First-principles data

According to DFT-r2SCAN, HfIrCu [Cmcm] (-2.25% biaxial strain in the (010) plane) has a volume of 15.8 Å³/atom.
According to DFT-PBEsol, Hf$_{6}$N$_{2}$O [P-31m] has a volume of 15.0 Å³/atom.
According to DFT-PBEsol, intermetallic RhPt$_{3}$ [P4/mmm] has a volume of 14.6 Å³/atom.
According to DFT-r2SCAN, the zirconium ruthenium silicide ZrRu$_{4}$Si$_{3}$ [P4/mmm] has a volume of 13.5 Å³/atom.
At the PET-OMat-S (machine-learned potential) level, intermetallic NbRu$_{2}$ [P6$_{3}$/mmc] shows a volume of 15.2 Å³/atom.
According to BEEF-vdW, the yttrium aluminum hafnium nitride YAlHfN$_{2}$ [C2/m] has a volume of 14.1 Å³/atom.
At the DFT-HSE06 level, Ba2MgS2Br2 [I4/mmm] shows a volume of 29.3 Å³/atom.
According to DFT-PBEsol, TiVMoRu [F-43m] has a volume of 14.0 Å³/atom.
At the DFT-r2SCAN level, GeSi2 [C2/m] shows a volume of 20.9 Å³/atom.
According to DFT-r2SCAN, the magnesium zinc oxide MgZn$_{2}$O$_{3}$ [I4/mmm] ((001) plane strained biaxially by +2.25%) has a volume of 9.8 Å³/atom.
According to DFT-r2SCAN, the calcium lead molybdenum oxide CaPb$_{2}$MoO$_{6}$ [C2/m] has a volume of 14.2 Å³/atom.
At the rev-vdW-DF2 level, the lanthanum iron germanide LaFe$_{2}$Ge$_{2}$ [I4/mmm] shows a volume of 17.5 Å³/atom.
According to SevenNet-0 (machine-learned potential), intermetallic Y$_{3}$NiAl$_{5}$ [P-62m] has a volume of 20.1 Å³/atom.
According to r2SCAN+D3(BJ), InGaSSe2 [Cc] (-1.5% biaxial strain in the (010) plane) has a volume of 25.2 Å³/atom.
According to DFT (LDA), BaCu2Al [R-3m] has a volume of 21.5 Å³/atom.
According to MACE-MPA-0+D3(BJ) (machine-learned potential), S$_{2}$Se$_{4}$Sn$_{2}$Ti [P-3m1] ((0001) plane strained biaxially by +3%) has a volume of 24.1 Å³/atom.
According to DFT-HSE06, OSSb [I4/mmm] (uniaxial strain ε = +1% along [110]) has a volume of 17.4 Å³/atom.
At the OFR2 level, D019 InTi$_{3}$ [P6$_{3}$/mmc] shows a volume of 17.7 Å³/atom.
At the HISS+SOC level, intermetallic Be$_{2}$Zn [Fd-3m] shows a volume of 9.9 Å³/atom.
At the mBEEF level, In2SnS [I-42d] (+1.5% uniaxial strain along [110]) shows a volume of 31.5 Å³/atom.
According to DFT-HSE06, MgAu2Al [P4/mmm] has a volume of 16.9 Å³/atom.
According to vdW-DF-cx, intermetallic Sr$_{2}$AuCu [R3m] has a volume of 31.5 Å³/atom.
At the MACE-MPA-0 (machine-learned potential) level, intermetallic ZrPd$_{3}$Au$_{2}$ [Cmmm] ((001) plane strained biaxially by -1%) shows a volume of 16.8 Å³/atom.
At the DFT (LDA) level, CsFeGeKTe$_{4}$ [I222] shows a volume of 31.7 Å³/atom.